Calculated properties

Formula  Space group  Case  Theory  Surface energy [J/m²]
chalcopyrite LiAlTe2(110) slab  -  t_film = 15.7 Å  PET-MAD-S 1.6+D3(BJ) (machine-learned potential)  0.5
Ag2TeS2Se  Cmc21  (010) surface, 8.4 Å film  DFT (r2SCAN)  0.1